Calculated properties

At the hybrid DFT (HSE06) level, the O vacancy next to O-site F (VO–FO) in ferroelectric orthorhombic hafnium oxide (charge 0, spin 1/2, on the O site with 3 Hf at a mean 2.10 Å and the O site with 4 Hf at a mean 2.18 Å, about C1 symmetry, nucleus: Hf with 5 O at 2.05 to 2.33 Å and 1 F at 2.33 Å, with the most spin) (remark: hardly checked against measurements for such a metal; the electron may be partly the host's own; the orbital term is left out, and may be large; the isotropic part lacks core polarization) shows a smallest-magnitude principal value of the ¹⁷⁷Hf hyperfine tensor of 1.29 MHz, a hafnium-177 hyperfine interaction tensor eigenvalue with the middle absolute value of -7.39 MHz and a ¹⁷⁷Hf HFC principal value Aii (greatest in magnitude) of -17.3 MHz.